- amorphous AlF3, ligand transfer F* + AlH(CH3)2 → H* + AlF(CH3)2, which hands H to a top Al atom (originally bonded to 5 F), 1.39 nm² cell: r2SCAN+rVV10 (remark: this method missed its lab check on barriers; a higher saddle may lie on the way; a more strongly bound state lies off this path; one site of one small amorphous model; the barrier may be largely the molecule's release from another site) maximum energy climb along the path through desorption, from any state to a later one 1.86 eV